Q: What does r²SCAN on HSE06 geometries give for Mn on Si's site in 4H-SiC (space group P63mc) (4H polytype, charge +1, spin 1, on the hexagonal site of Si, about C3v symmetry, nucleus: C with 4 Si at 1.88 to 1.89 Å, 3.62 Å from the atom with the most spin, mean of 3 alike) (remark: may be spin-contaminated; in a test radical the isotropic part was over 25% off the all-electron value)?
A: The isotropic HFCC for ¹³C is 0.35 MHz and the ¹³C anisotropic hyperfine parameter b (A∥ = a + 2b) is 0.55 MHz.